crystal	symmetry	system	method	remark	result
monoclinic hafnia	P21/c	Li interstitial neighboring Lu incorporated on the Hf sublattice	HSE06	-	binding energy (positive = bound) for Fermi level at the host's own trapped hole's level -0.06 eV; binding energy (positive = bound) for Fermi level in the middle of the gap 0.29 eV; binding energy (positive = bound) for neutral defects 5.23 eV
alpha-quartz SiO2	P3221	Ga on Si's site next to N on O's site	r2SCAN	-	binding energy (positive = bound) for (Ga(Si)–N(O))[+] from Ga(Si)[0] + N(O)[+] 1.72 eV; binding energy (positive = bound) for (Ga(Si)–N(O))[0] from Ga(Si)[0] + N(O)[0] 1.41 eV; binding energy (positive = bound) for (Ga(Si)–N(O))[-] from Ga(Si)[-] + N(O)[0] 0.12 eV; binding energy (positive = bound) for (Ga(Si)–N(O))[2-] from Ga(Si)[-] + N(O)[-] -1.53 eV
cubic indium(III) oxide	-	Zn incorporated on the In sublattice neighboring Al incorporated on the In sublattice	PBE0	-	binding energy (positive = bound) for (Al(In)–Zn(In))[0] from Al(In)[0] + Zn(In)[0] 0.30 eV; binding energy (positive = bound) for (Al(In)–Zn(In))[-] from Al(In)[0] + Zn(In)[-] 0.01 eV
β-gallium(III) oxide	-	C incorporated on the O sublattice neighboring C incorporated on the O sublattice	HSE06	C_O–C_O(+4) may not be converged; the host may rearrange around C_O–C_O(+4)	binding energy (positive = bound) for (C(O)–C(O))[4+] from C(O)[0] + C(O)[4+] 2.07 eV
IGZO (InGaZnO4)	P2/m	Zn-site vacancy neighboring Sn incorporated on the Ga sublattice, an ordered alloy	r2SCAN	-	binding energy (positive = bound) for (Sn(Ga)–V(Zn))[-] from Sn(Ga)[+] + V(Zn)[2-] 0.97 eV
monoclinic zirconium dioxide	-	La incorporated on the Zr sublattice neighboring F incorporated on the O sublattice	HSE06	-	binding energy (positive = bound) for Fermi level in the middle of the gap 0.47 eV; binding energy (positive = bound) for Fermi level at the conduction band minimum 0.33 eV; binding energy (positive = bound) for neutral defects 4.80 eV
wurtzite GaN	P63mc	Cd on Ga's site next to a vacancy of Ga	HSE06	Cd_Ga–v_Ga(-4) may not be converged; Cd_Ga–v_Ga can rearrange into a lower defect	binding energy (positive = bound) for Fermi level at the conduction band minimum -1.37 eV
rutile stannic oxide	-	Zn incorporated on the Sn sublattice neighboring Sb incorporated on the Sn sublattice	HSE06	the host may rearrange around Zn_Sn(+2)	binding energy (positive = bound) for Fermi level at the valence band maximum -0.22 eV
zincblende SiGe	-	H interstitial neighboring C incorporated on the Si sublattice, an ordered alloy	r2SCAN	C_Si–H_i(+1) can rearrange into a lower defect; C_Si–H_i can rearrange into a lower defect; C_Si(0) can rearrange into a lower defect	binding energy (positive = bound) for (C(Si)–H(i))[+] from C(Si)[0] + H(i)[+] 0.86 eV
HZO (HfZrO4)	Pc	Ta incorporated on the Hf sublattice neighboring Sc incorporated on the Hf sublattice, an ordered alloy	HSE06	some electrons of Sc_Hf–Ta_Hf(-5) may be the host's own; some electrons of Ta_Hf(-4) may be the host's own	binding energy (positive = bound) for (Sc(Hf)–Ta(Hf))[5-] from Sc(Hf)[-] + Ta(Hf)[4-] -0.38 eV
silicon (Si)	-	C interstitial neighboring a substitutional In atom	HSE06	-	binding energy (positive = bound) for (In(Si)–C(i))[0] from In(Si)[-] + C(i)[+] 1.15 eV; binding energy (positive = bound) for (In(Si)–C(i))[-] from In(Si)[-] + C(i)[0] 0.82 eV
α-aluminum oxide	R-3c	Mg incorporated on the Al sublattice neighboring Ge incorporated on the Al sublattice	HSE06	some electrons of Ge_Al–Mg_Al(-4) may be the host's own; some electrons of Ge_Al(-3) may be the host's own	binding energy (positive = bound) for (Ge(Al)–Mg(Al))[4-] from Ge(Al)[3-] + Mg(Al)[-] -0.95 eV